Compound; Case; Theory; sum of the net atomic Bader charges over the adsorbate [e]; Vacuum level shift upon adsorption [eV]
MeNH2 adsorbed on α-quartz SiO2(0001) with 9.7 geminal silanols per nm²; coverage 0.70 per nm², intact; r²SCAN+rVV10; 0.11; -0.64